Computed values

Mn3Co3GaSn [P4mm]
functional: SevenNet-l3i5 (machine-learned potential)
elastic constant C44: 124.9 GPa

In2Ga2As3Bi [P3m1]
functional: PET-OMat-S (machine-learned potential)
elastic constant C44: 17.38 GPa
Poisson's ratio (Hill average): 0.319
longitudinal speed of sound in a polycrystal: 3.403 km/s
transverse speed of sound in a polycrystal: 1.754 km/s
elastic Debye temperature: 190.3 K